Calculated properties

Within LDA, a neutral Ru vacancy in TiRuCoGe (space group F-43m) (32-atom cell) is found to have a density of states within about 0.4 eV of the Fermi level of 0.738 states/eV per atom, a spin polarisation near the Fermi level of 26.37 %, a net spin moment of the cell of 5.659 μB and a largest spin moment on one atom of 0.710 μB. Within HSE, a neutral Al interstitial in PuAl3 (space group Pm-3m) (32-atom cell) (remark: doubtful: the cells may be in different spin or electronic states, so their differences needn't come from the stated change) is found to have a density of states within about 0.4 eV of the Fermi level of 0.389 states/eV per atom and a largest spin moment on one atom of 4.789 μB. Within HSE, CaPt6B2 (space group P-31m) is found to have a density of states within about 0.4 eV of the Fermi level of 0.233 states/eV per atom. An aluminum atom occupying a zinc lattice site (next to 6 Ag and 2 Au) in AuAg5Zn6 (space group Cmmm) (1 of 18 replaced) was studied in GGA-PBEsol, where its density of states within about 0.4 eV of the Fermi level equals 0.238 states/eV per atom. Within r2SCAN+rVV10, SrMg2Rh2 (space group I4/mmm) is found to have a density of states within about 0.4 eV of the Fermi level of 0.468 states/eV per atom. Within optB88-vdW, 1T-niobium disulphide is found to have a density of states within about 0.4 eV of the Fermi level of 0.540 states/eV per atom. Within HSE, Hf6In2N (space group Fm-3m) is found to have a density of states within about 0.4 eV of the Fermi level of 0.634 states/eV per atom. Within GGA-PBEsol, a neutral silver-on-copper antisite defect (site 2 of 3) in AgCu7 (space group Cmmm) (32-site supercell) is found to have a density of states within about 0.4 eV of the Fermi level of 0.290 states/eV per atom. Within MS1, VMo2NbO8 (space group Cmmm) (remark: not the ground state) is found to have a density of states within about 0.4 eV of the Fermi level of 0.299 states/eV per atom, a spin polarisation near the Fermi level of 5.38 % and a largest spin moment on one atom of 1.703 μB. Within r²SCAN, a neutral Al vacancy (site 1 of 4) in Rh2Ni5Al7 (space group P2/m) (28-atom cell) is found to have a density of states within about 0.4 eV of the Fermi level of 0.467 states/eV per atom. Within BEEF-vdW, a cadmium atom occupying a silver lattice site in Pt3Ag (space group I4/mmm) (1 of 8 replaced) is found to have a density of states within about 0.4 eV of the Fermi level of 1.127 states/eV per atom. A neutral germanium monovacancy (next to 2 C) in Ge2C (space group P21) (24-site supercell) was studied in GFN1-xTB (tight binding), where its density of states within about 0.4 eV of the Fermi level equals 0.241 states/eV per atom. ScNi9Ge2 (space group P4/mmm) was studied in r2SCAN+rVV10, where its density of states within about 0.4 eV of the Fermi level equals 0.744 states/eV per atom. Within HSE, a zinc atom occupying a silicon lattice site in Y2Pd5Si2 (space group P4/mmm) (1 of 8 replaced) is found to have a density of states within about 0.4 eV of the Fermi level of 0.284 states/eV per atom. Within HISS, Gd substituting for Y in YB6 (space group Pm-3m) (1 in 8) is found to have a density of states within about 0.4 eV of the Fermi level of 0.105 states/eV per atom, a spin polarisation near the Fermi level of -0.43 %, a net spin moment of the cell of 7.047 μB and a largest spin moment on one atom of 7.051 μB. TaNb2W8 (space group C2/m) was studied in GGA-PBEsol, where its density of states within about 0.4 eV of the Fermi level equals 0.422 states/eV per atom.